First-principles data

4H-SiC in P63mc, C on Si's site next to interstitial C, 4H polytype, charge +1, spin 1/2, on the quasi-cubic site of Si, about Cs symmetry, nucleus: C with 1 C at 1.47 Å and 3 Si at 1.92 to 2.04 Å, 2.41 Å from the atom with the most spin
functional: DD-PBE0 on HSE06 geometries
isotropic ¹³C hyperfine coupling a: 31.9 MHz
axial ¹³C hyperfine coupling b (A∥ = a + 2b): 2.48 MHz
net spin on the atom (in its Voronoi cell): 0.021 electrons

cubic diamond (C), Sn-vacancy complex, charge -1, spin 1/2, about C2h symmetry, nucleus: C with 4 C at 1.51 to 1.55 Å, 1.51 Å from the atom with the most spin, mean of 4 alike
functional: DD-PBE0 on HSE06 geometries
isotropic ¹³C hyperfine coupling a: -6.88 MHz
axial ¹³C hyperfine coupling b (A∥ = a + 2b): 0.51 MHz
net spin on the atom (in its Voronoi cell): -0.001 electrons